gaseous Co(OH), name: hydroxocobalt
functional: G0W0@ωB97X-D3(BJ)//ωB97X-D3(BJ)
remark: not checked against measurements; spin-contaminated
BE of occupied level 13 (levels counted from the highest, degeneracies grouped): 15.1 eV
BE of occupied level 14 (levels counted from the highest, degeneracies grouped): 15.4 eV
BE of occupied level 15 (levels counted from the highest, degeneracies grouped): 29.0 eV

gaseous SnEt3, name: triethyltin
functional: G0W0@ωB97X-D3(BJ)//ωB97X-D3(BJ)
remark: not checked against measurements
BE of occupied level 13 (levels counted from the highest, degeneracies grouped): 19.9 eV
BE of occupied level 14 (levels counted from the highest, degeneracies grouped): 20.2 eV
BE of occupied level 15 (levels counted from the highest, degeneracies grouped): 23.8 eV